Computed values

amorphous InGaZnO4 (cooled at 3 K/ps), In atom (neighbours O at 2.01, 2.03, 2.05 and 2.14 Å; nearest metal Zn at 2.86 Å; 2.47 Å from the defect) at an O vacancy (charge +2; the missing O was bonded to 1 In, 1 Ga and 2 Zn; nearest metals Zn at 2.1 Å, Zn at 2.3 Å, In at 2.5 Å, Zn at 3.0 Å and Ga at 3.1 Å) by r²SCAN (remark: not checked against measurements; a learned potential made the glass; includes a lasting rearrangement of the glass; without the cell's charged background, about 0.2 eV higher per unit of positive charge; with the core hole its sign may differ) => In 1s binding energy shift without final-state effects, relative to the In average in the defect-free film 0.36 eV, In 1s BE shift (initial state only, same atom, defective minus pristine) 0.59 eV